Simulation summary

| formula | symmetry | functional | result |
|---|---|---|---|
| YScV2O8 | I-4 | PBEsol | Δn (n_e − n_o) -0.136 |
| La4AsTe3 | Cmmm | BEEF-vdW | ΔE_f -1.60 eV per atom |